Calculated properties

formula	space group	case	method	remark	result
tetragonal Sc₄IrPd₃	P4/mmm, #123	lithium dopant on a palladium site (LiPd) (14-fold site), substituted fraction x = 1/12	HSE06 hybrid DFT	-	electronic density of states near the Fermi level (within about 0.4 eV) 0.460 states/eV per atom
tetragonal BaCu₂P₂	P4/nmm, #129	neutral phosphorus vacancy (VP) (4-fold site), 30-atom supercell	r2SCAN meta-GGA	doubtful: the average over energy may be far from the value at the Fermi level itself, and can even change the other way	electronic density of states near the Fermi level (within about 0.4 eV) 0.350 states/eV per atom
monoclinic ZrTi₂Sn₂Se₁₀	C2/m, #12	-	r2SCAN+D3(BJ)	-	lattice parameter a 13.86 Å; unit-cell edge length b 3.711 Å; c-axis length 14.38 Å; theoretical density 5.456 g/cm3; ⟨dNN⟩ 2.607 Å; β (conventional cell) 91.92 deg
tetragonal Sc₅Bi₄Te	I4/m, #87	neutral interstitial oxygen (Oᵢ), supercell size: 30 atoms, reference: pure elements	SevenNet-l3i5 (machine-learned potential)	-	formation energy -3.38 eV
trigonal Sc₂C	P3̄m1, #164	-	vdW-DF	-	electronic density of states near the Fermi level (within about 0.4 eV) 0.848 states/eV per atom
tetragonal U₂Pt₂In	P4/mbm, #127	-	PBEsol+D3(BJ)-ATM	not the ground state	atomic volume 20.5 Å^3/atom
rhombohedral IrPtTe₆	R3̄, #148	(101̄0) surface, t_film = 9.4 Å	HSE06 hybrid DFT	doubtful: it includes the strain energy of another functional's geometry	E_surf 0.49 J/m^2
monoclinic LaY₅Sb₆	C2/m, #12	-	DFT (PBEsol)	-	electronic density of states near the Fermi level (within about 0.4 eV) 0.175 states/eV per atom; modulus of rigidity (Hill average) 35.66 GPa; VRH Young's modulus 90.20 GPa; νH 0.265; longitudinal acoustic velocity (polycrystalline average) 4.247 km/s; transverse elastic wave velocity in the polycrystal 2.402 km/s
In3Ga3P4As2	Pmm2	neutral O interstitial, 24-atom cell	N12	-	computed largest spacing between adjacent energy levels near the Fermi level 0.676 eV; computed energy separation between the highest filled and lowest empty states 0.676 eV
monoclinic VPd₂NiGe₂	P2₁/m, #11	(100) surface, t_film = 12.4 Å	HSE06 hybrid DFT	-	WF 4.64 eV
orthorhombic SrZnO₂	Pnma, #62	(010) surface, t_film = 8.3 Å	HSE12	-	E_vac − E_VBM 5.29 eV
rhombohedral BaNiCu₂	R3̄m, #166	(112̄0) surface, t_film = 4.2 Å	HISS	-	electronic density of states near the Fermi level (within about 0.2 eV) 0.457 states/eV per atom
AuNiSb	F-43m	(110) surface, 4.2 Å film	DFT (PBEsol)	-	E_surf 1.06 J/m^2
tetragonal Ti₂V₂Mn	I4/mmm, #139	(101) surface, t_film = 11.8 Å	DFT-LDA	doubtful: it includes the strain energy of another functional's geometry	E_surf 2.73 J/m^2
hexagonal Hf₃C₂Si	P6₃/mmc, #194	neutral silicon vacancy (VSi), supercell size: 36 atoms, reference: pure elements	BEEF-vdW	doubtful: it includes the strain energy of another functional's geometry	formation energy 2.15 eV
orthorhombic In₂PAs	Pmc2₁, #26	(010) surface, t_film = 21.9 Å	MACE-MPA-0+D3(BJ) (machine-learned potential)	-	E_surf 0.64 J/m^2